| formula | symmetry | case | functional | remark | result |
|---|---|---|---|---|---|
| LaScZn2 | P4/mmm | neutral Zn interstitial, 32-atom cell, from the pure elements | DFT (LDA) | doubtful: it includes the strain energy of another functional's geometry | formation energy 0.97 eV |
| Co2NiCuAl4 | Amm2 | neutral Al vacancy (site 1 of 2), 32-atom cell, from the pure elements | DFT-HSE06 | doubtful: it includes the strain energy of another functional's geometry | formation energy 1.57 eV |
| Mg2Zn3SSe4 | R3m | - | DFT-HSE06 | - | formation energy -1.09 eV per atom |
| BiZrHf(110) surface | I4mm, tetragonal | 13.2 Å thick film | optB86b-vdW | - | work function 3.98 eV |